{"compound": "wolframite-type ScTaO4", "space_group": "P2/c", "system": "-1% uniaxial strain along [100]", "method": "GGA-PBEsol", "E_strained − E_unstrained [meV/atom]": 0.562, "uniaxial stress σ (positive in tension) [GPa]": -1.532}
{"compound": "AuCdAs", "space_group": "P3m1", "method": "HSE", "remark": "doubtful: it relaxed to a cell whose proportions differ from the given one's by over 8%", "calculated band gap [eV]": 0.00}
{"compound": "CaMnAs", "space_group": "P4/nmm", "method": "BEEF-vdW", "ΔE_f [eV atom⁻¹]": -0.58}
{"compound": "Ti2Nb4N3", "space_group": "Cm", "method": "r²SCAN", "mean density of states in a window of roughly ±0.2 eV centred on E_F [states/eV per atom]": 0.343}
{"compound": "ScZn2NiB", "space_group": "P4/mmm", "method": "DFT-LDA", "V/N [Å³ per atom]": 12.8}
{"compound": "MgPb2I6", "space_group": "C2/m", "system": "ε_[010] = -1.5%, uniaxial", "method": "r2SCAN+D3(BJ)", "lowest zone-center optical phonon frequency (negative if imaginary) [cm-1]": 15.45}
{"compound": "ordered In0.4Al0.6As0.4Sb0.6", "space_group": "R3m", "system": "under biaxial strain of -3% in the (0001) plane", "method": "r2SCANh", "calculated band gap [eV]": 1.16}
{"compound": "Mg2Ru2P", "space_group": "P4/mbm", "method": "GGA-PBEsol", "incompressibility [GPa]": 143}